Computed values

When orthorhombic N3 Sc2 Ta1 in #62 is calculated with r²SCAN, the bulk modulus is 263 GPa. We ran r²SCAN on monoclinic Ba1 Bi2 O4 in #15 and found that its modulus of elasticity in shear is 11 GPa and its Young's modulus is 27 GPa. We ran HSE06+D3 on orthorhombic Ag2 S2 Sn1 Te1 in #36 and found that its net magnetization is 0.0 Bohr magnetons per atom. When Cs2Sn3I8 in C2/m is calculated with HSE, the computed VBM–CBM gap is 2.7 eV. When orthorhombic Al1 La3 Te6 in #36 is calculated with HSE, the computed minimum direct band gap is 1.87 eV and the bandgap calculated with spin–orbit coupling (SOC) is 1.56 eV. When monazite-type LaAsO4 in #14 is calculated with HSE, the formation energy per atom is -2.5 eV per atom. In experiments on it, the formation enthalpy is -1556.9 kJ/mol (298 K). We ran r²SCAN on tetragonal Cu4 Ge1 in #87 and found that its formation energy per atom is 0.0 eV per atom. We ran r²SCAN on tetragonal Cu1 Ge3 La2 Ni4 in #115 and found that its modulus of elasticity in shear is 38 GPa and its Young's modulus is 104 GPa. When defect chalcopyrite HgGa2Se4 is calculated with the study of doping limits (r²SCAN+rVV10, against HSE06's band edges), the n-type pinning energy below the CBM is 0.02 eV and the p-type doping limit relative to the valence band maximum is 0.53 eV. When Pd4H in Pm-3m is calculated with r²SCAN (remark: the magnetic order is undecided), the net magnetization is 0.2 Bohr magnetons per atom. When Ni at an interstitial site in monoclinic Ge5 Pt2 in #15 is calculated with r²SCAN, the binding energy (BE) of one additional Ni atom is 0.08 eV, the relaxation volume Ω_rel of an interstitial nickel atom is 9.4 Å^3 and the Ni-induced change in net cell magnetic moment (one atom added) is 0.00 Bohr magnetons. We ran r²SCAN on A15 Ta3Sn (no spin) and found that its modulus of elasticity in shear is 37.6 GPa and its Young's modulus is 106 GPa. We ran r²SCAN on Fe at an interstitial site in monoclinic O4 Ru1 Zn1 in #13 (remark: may include the filling of a band) and found that its binding energy (BE) of one additional Fe atom is 3.46 eV. We ran r²SCAN on F at an interstitial site in rhombohedral Co1 Mn3 Si4 in #146 (remark: with the framework broken) and found that its binding energy (BE) of one additional F atom is -0.56 eV. We ran r²SCAN+rVV10 on monoclinic B1 Li1 O5 U1(100) surface in #14 and found that its electron affinity (semilocal DFT) is 5.35 eV and its E_vac − E_VBM (semilocal DFT) is 7.71 eV. When monoclinic As1 Ga3 Se2 Te1(001) surface in #8 is calculated with r²SCAN+rVV10 (remark: may be polar), the surface energy is 0.6 J m-2. We ran r²SCAN on the (10-1) surface of Sc6Se5S in C2/m and found that its workfunction is 2.9 eV. When monoclinic CuC6O4N6H4(11-1) surface in #14 is calculated with r²SCAN+rVV10, the surface energy is 0.4 J m-2. When tetragonal Pd1 Ti1 Zr1 in #129 is calculated with r²SCAN+rVV10, the crystallographic density D_x is 7.64 g cm⁻³, the E_compound − E_competing phases is 21 meV per atom, the cohesive energy E_c is 5.56 eV per atom and the N(E_F) is 0.82 per eV per atom. When Ba2SrIrO6 in C2/m is calculated with r²SCAN+rVV10, the maximum atomic magnetic moment μ_max is 1.17 Bohr magnetons, the μ_0M_s is 0.00 T and the ferromagnetic stabilization energy relative to the lowest competing magnetic order is -42 meV per magnetic atom. We ran r²SCAN on cubic ordered Hf0.125Ti0.875N in #225 and found that its surface energy of the most stable facet and termination is 1.40 J m-2 and its work function of the most stable termination of the lowest-energy surface is 2.50 eV. When trigonal Cd1 Sb4 Se7 in #164 is calculated with derived from HSE06, and from the study of doping limits (r²SCAN+rVV10, against HSE06's band edges), the energy difference between the n-type and p-type doping limits is 0.25 eV. When tetragonal ordered Mg0.875Hg0.0625Cd0.0625O in #123 is calculated with HSE, the mean atomic volume is 10 Å³ per atom. When triclinic Ge1 Pd4 in #2 is calculated with revTPSS, the net magnetization is 0.0 Bohr magnetons per atom.